Compound  Symmetry  System  Method  Remark  E_f [eV]
BaAlP2O8  P-3m1  neutral vacant P site (Va_P), pure-element reservoirs, 36-atom supercell  DFT-HSE06  doubtful: it includes the strain energy of another functional's geometry  13.61
Mg4Au3Bi  R-3m  neutral C interstitial (C_i), pure-element reservoirs, 32-atom supercell  DFT-PBEsol  -  2.89
Hf4BN3  Pm-3m  neutral native N interstitial (N_i), pure-element reservoirs, 32-atom supercell  PET-MAD-S 1.6 (machine-learned potential)  -  1.29
LaAg5  F-43m  neutral La-on-Ag antisite defect (La_Ag) (16-fold site), 24-atom host supercell, La-rich regime  PET-OMAD-S (machine-learned potential)  -  -0.57